- In$_{2}$Ti$_{2}$O$_{7}$ (space group C2/m), neutral oxygen-site vacancy, site 8j at 0.23 0.17 0.21, O-rich: DFT-r2SCAN formation energy E$_{f}$ 4.73 eV
- Cr2Te3 (space group P-31c), (10-10) surface, ending in half a plane of Cr2Te4 over Cr3Te4: DFT-r2SCAN γ$_{surf}$ 0.63 J m⁻²
- Mn$_{2}$As$_{2}$O$_{7}$ (110) (space group C2/m), 2 O termination above Mn, from the bulk band edges: r²SCAN+U IP 6.33 eV
- AgCd2InS4 (space group Cm), (001) surface, ending in Ag over S, from the bulk band edges: r²SCAN+rVV10 E$_{vac}$ − E$_{CBM}$ 3.81 eV
- 2H-WSe2 (space group P63/mmc), N on Se's site next to a vacancy of W: DFT-HSE06 (remark: N_Se–v_W(0) is lower with its parts further apart) E$_{bind}$ (p-type limit, E$_{F}$ = E$_{v}$, isolated defects minus complex) -0.12 eV, E$_{bind}$ (neutral pair from neutral constituents, isolated defects minus complex) -0.12 eV
- wurtzite AlN, zirconium at the aluminum position: DFT-HSE06 (remark: shallow levels aren't counted) highest charge state in which the defect is stable 1 e, most negative stable charge state -1 e
- CsNiF$_{3}$ (10-11) (space group R-3m), CsF termination above Cs, from the bulk band edges: DFT-HSE06 IP 6.35 eV
- ThIrAl (space group P-62m), (10-10) surface, ending in Th over Ir: DFT-r2SCAN work function φ 2.87 eV